formula & space group & system & functional & result \\
\hline
calcium gallium phosphide CaGaP & #129 & - & r²SCAN & density 3.328 g/cm^3; mean NN distance 2.460 Å; lattice constant a 4.069 Å; cell length c 8.488 Å; mean bond length between the Ca site and its 5 nearest neighbours 2.886 Å \\
BeCdSi$_2$Bi$_4$ & #82 & - & r²SCAN & density 6.923 g/cm^3; mean NN distance 2.638 Å; lattice constant a 6.260 Å; cell length c 12.41 Å; mean bond length between the Si site and its 4 nearest neighbours 2.708 Å \\
scandium aluminum indium oxide Sc$_2$AlInO$_6$ & #14 & - & HSE06 & density 5.168 g/cm^3; mean NN distance 1.958 Å; lattice constant a 5.070 Å; b-axis lattice constant 5.366 Å; cell length c 9.173 Å; β (conventional cell) 122.4 deg \\
antiperovskite La3InO & Pm-3m & +0.75% uniaxial strain along [110] & r²SCAN & density 6.887 g/cm^3; mean NN distance 2.753 Å; shortest In–X distance (X in the first shell) 3.588 Å; longest In–X distance (X = first-shell neighbor) 3.623 Å; average strain perpendicular to the loading direction -0.198 % \\